Simulation summary

[Stillinger-Weber (force field)] ordered Cd0.5Zn0.5S [Cm]: average volume per atom = 22.1 Å³ per atom
[SevenNet-0 (machine-learned potential)] Ba3SiGe2O9 [R-3m]: average volume per atom = 13.3 Å³ per atom